SCAN0 run on trigonal Al3GaSbAs3 (space group P3m1, no. 156), biaxially strained by +2.4% in the (0001) plane, cell otherwise fixed finished: calculated minimum direct band gap = 1.287 eV
WC run on tetragonal InZn2Sb2 (space group I4/mmm, no. 139) finished: average volume per atom = 23.6 Å^3/atom
r²SCAN+D3(BJ) run on hexagonal ordered InTe0.5Se0.5 (space group P-6m2, no. 187) finished: average volume per atom = 32.6 Å^3/atom
MACE-MPA-0 (machine-learned potential) run on orthorhombic Co2Mg4YSr (space group Amm2, no. 38) finished: incompressibility = 43 GPa